{"compound": "MgCdSeS", "space_group": "P3m1", "method": "r2SCAN+rVV10", "theoretical density [g/cm³]": 4.05, "E_hull (compound itself excluded from the hull) [meV per atom]": 64, "cohesive energy [eV/atom]": 3.38}
{"compound": "Gd3CuO6", "space_group": "R-3", "method": "r2SCAN+U", "theoretical density [g/cm³]": 7.52, "E_hull (compound itself excluded from the hull) [meV per atom]": 106}
{"compound": "monoclinic Cu2ZnSiTeS3", "space_group": "Cm", "method": "r2SCAN+rVV10", "theoretical density [g/cm³]": 4.71, "E_hull (compound itself excluded from the hull) [meV per atom]": 49, "cohesive energy [eV/atom]": 3.82}
{"compound": "Nb2MnFe3", "space_group": "P63/mmc", "method": "r²SCAN", "theoretical density [g/cm³]": 8.22, "E_hull (compound itself excluded from the hull) [meV per atom]": 36, "cohesive energy [eV/atom]": 5.05, "DOS(E_F) [per eV per atom]": 0.76}
{"compound": "orthorhombic SrGa2Se4", "space_group": "Cccm", "method": "r²SCAN", "theoretical density [g/cm³]": 4.73, "E_hull (compound itself excluded from the hull) [meV per atom]": 6, "cohesive energy [eV/atom]": 3.75}
{"compound": "cubic Nb3Rh", "space_group": "Pm-3n", "method": "r²SCAN", "theoretical density [g/cm³]": 9.29, "E_hull (compound itself excluded from the hull) [meV per atom]": -28, "cohesive energy [eV/atom]": 6.50, "DOS(E_F) [per eV per atom]": 0.56}
{"compound": "tetragonal Fe5Ga2Si", "space_group": "I4/mmm", "method": "r²SCAN", "theoretical density [g/cm³]": 7.58, "E_hull (compound itself excluded from the hull) [meV per atom]": 45, "cohesive energy [eV/atom]": 4.33, "DOS(E_F) [per eV per atom]": 0.54}
{"compound": "rhombohedral YBiO3", "space_group": "R3c", "method": "r2SCAN+rVV10", "theoretical density [g/cm³]": 7.41, "E_hull (compound itself excluded from the hull) [meV per atom]": 62, "cohesive energy [eV/atom]": 5.68}
{"compound": "Ca2NiGe2", "space_group": "C2/m", "method": "r²SCAN", "theoretical density [g/cm³]": 4.57, "E_hull (compound itself excluded from the hull) [meV per atom]": 17, "cohesive energy [eV/atom]": 3.95, "DOS(E_F) [per eV per atom]": 0.44}
{"compound": "rhombohedral NaTiSe2", "space_group": "R-3m", "method": "r²SCAN", "theoretical density [g/cm³]": 4.48, "E_hull (compound itself excluded from the hull) [meV per atom]": -34, "cohesive energy [eV/atom]": 4.10, "DOS(E_F) [per eV per atom]": 0.29}
{"compound": "monoclinic (C5H9N2)(HF2)", "space_group": "P21/m", "method": "r2SCAN+rVV10", "theoretical density [g/cm³]": 1.43, "E_hull (compound itself excluded from the hull) [meV per atom]": 207, "cohesive energy [eV/atom]": 4.29}
{"compound": "CsCl-type RhAl", "method": "r²SCAN", "theoretical density [g/cm³]": 8.17, "E_hull (compound itself excluded from the hull) [meV per atom]": -177, "cohesive energy [eV/atom]": 5.68, "DOS(E_F) [per eV per atom]": 0.22, "experiment": "density 8.1 g/cm³ (X-ray)"}
{"compound": "orthorhombic Fe5Co6Si", "space_group": "Immm", "method": "r²SCAN", "theoretical density [g/cm³]": 8.09, "E_hull (compound itself excluded from the hull) [meV per atom]": 13, "cohesive energy [eV/atom]": 4.97, "DOS(E_F) [per eV per atom]": 0.29}
{"compound": "LiNbO3-type FeGaO3", "space_group": "R3c", "method": "r²SCAN", "theoretical density [g/cm³]": 5.85, "E_hull (compound itself excluded from the hull) [meV per atom]": 41, "cohesive energy [eV/atom]": 5.05, "experiment": "FeGaO3 (phase not stated): density 5.53 g/cm³ (Ga(2-x)Fe(x)O3 with x about 1, orthorhombic)"}
{"compound": "rhombohedral Sr2PdGa", "space_group": "R3m", "method": "r2SCAN+rVV10", "theoretical density [g/cm³]": 4.38, "E_hull (compound itself excluded from the hull) [meV per atom]": 24, "cohesive energy [eV/atom]": 3.39, "DOS(E_F) [per eV per atom]": 0.88}
{"compound": "Hf2NbTe2", "space_group": "I4/mmm", "method": "vdW-DF3-opt2", "theoretical density [g/cm³]": 9.90, "E_hull (compound itself excluded from the hull) [meV per atom]": -27, "DOS(E_F) [per eV per atom]": 0.45}
{"compound": "Pt3Pb2Se2", "space_group": "R-3m", "system": "no spin", "method": "r2SCAN+rVV10", "theoretical density [g/cm³]": 12.46, "cohesive energy [eV/atom]": 4.61, "DOS(E_F) [per eV per atom]": 0.265}
{"compound": "hexagonal NbFeB", "space_group": "P-62m", "method": "r²SCAN", "theoretical density [g/cm³]": 7.94, "E_hull (compound itself excluded from the hull) [meV per atom]": 62, "cohesive energy [eV/atom]": 6.27, "DOS(E_F) [per eV per atom]": 0.40}
{"compound": "monoclinic CoMnV4O12", "space_group": "C2", "method": "r2SCAN+U", "theoretical density [g/cm³]": 3.43, "E_hull (compound itself excluded from the hull) [meV per atom]": -2}
{"compound": "monoclinic NbNi2Se3", "space_group": "P21/m", "method": "r²SCAN", "theoretical density [g/cm³]": 6.14, "E_hull (compound itself excluded from the hull) [meV per atom]": 2, "cohesive energy [eV/atom]": 4.52, "DOS(E_F) [per eV per atom]": 0.60}
{"compound": "orthorhombic Ba3AlP3", "space_group": "Cmce", "method": "r²SCAN", "theoretical density [g/cm³]": 4.11, "E_hull (compound itself excluded from the hull) [meV per atom]": -38, "cohesive energy [eV/atom]": 4.08}
{"compound": "monoclinic Nb3MoSe8", "space_group": "Pm", "method": "rev-vdW-DF2", "theoretical density [g/cm³]": 6.52, "E_hull (compound itself excluded from the hull) [meV per atom]": 9, "DOS(E_F) [per eV per atom]": 0.75}
{"compound": "pyrochlore Gd2Mo2O7", "method": "r²SCAN", "theoretical density [g/cm³]": 7.41, "E_hull (compound itself excluded from the hull) [meV per atom]": 44, "cohesive energy [eV/atom]": 6.41, "DOS(E_F) [per eV per atom]": 0.22}
{"compound": "monoclinic AuGaSe2", "space_group": "Cc", "method": "r2SCAN+rVV10", "theoretical density [g/cm³]": 7.41, "E_hull (compound itself excluded from the hull) [meV per atom]": 43, "cohesive energy [eV/atom]": 3.47}
{"compound": "cubic ThHg2Sn", "space_group": "Fm-3m", "method": "r²SCAN", "theoretical density [g/cm³]": 12.23, "E_hull (compound itself excluded from the hull) [meV per atom]": 148, "cohesive energy [eV/atom]": 2.76, "DOS(E_F) [per eV per atom]": 0.42}
{"compound": "Y2TiSnO7", "space_group": "Imma", "method": "r2SCAN+rVV10", "theoretical density [g/cm³]": 5.67, "E_hull (compound itself excluded from the hull) [meV per atom]": 10, "cohesive energy [eV/atom]": 6.68}
{"compound": "trigonal Zn3MnS4", "space_group": "P3m1", "method": "HSE", "theoretical density [g/cm³]": 3.83, "E_hull (compound itself excluded from the hull) [meV per atom]": 9}
{"compound": "cubic Na6CoBr8", "space_group": "Fm-3m", "method": "r²SCAN", "theoretical density [g/cm³]": 3.40, "E_hull (compound itself excluded from the hull) [meV per atom]": 12, "cohesive energy [eV/atom]": 3.02}
{"compound": "L10 MnPt", "method": "r²SCAN", "theoretical density [g/cm³]": 14.11, "E_hull (compound itself excluded from the hull) [meV per atom]": -173, "cohesive energy [eV/atom]": 5.21, "DOS(E_F) [per eV per atom]": 0.09}
{"compound": "rhombohedral SeF6", "space_group": "R-3", "method": "r2SCAN+rVV10", "theoretical density [g/cm³]": 3.57, "E_hull (compound itself excluded from the hull) [meV per atom]": -464, "cohesive energy [eV/atom]": 2.95}
{"compound": "alpha-Ta2C", "space_group": "P-3m1", "method": "r²SCAN", "theoretical density [g/cm³]": 14.99, "cohesive energy [eV/atom]": 8.54, "DOS(E_F) [per eV per atom]": 0.21, "experiment": "density 14.9 g/cm³ (X-ray density); Ta2C (hexagonal): cohesive energy 8.58 eV per atom (atomization energy from thermochemical data at 298 K)"}
{"compound": "cubic Ce6Mg23Si", "space_group": "Fm-3m", "method": "r²SCAN", "theoretical density [g/cm³]": 3.06, "E_hull (compound itself excluded from the hull) [meV per atom]": -20, "cohesive energy [eV/atom]": 2.39, "DOS(E_F) [per eV per atom]": 0.66}